- dissociation of adsorbed WO2I2 into adsorbed WO2I and I on W(110): rev-vdW-DF2 d(W–I) at the transition state for the bond being cleaved 3.43 Å, magnitude of the TS imaginary frequency with the slab atoms held fixed 43 cm-1, net adsorbate charge at the transition state from Bader analysis -1.57 e, ZPVE correction to the forward barrier height -0.01 eV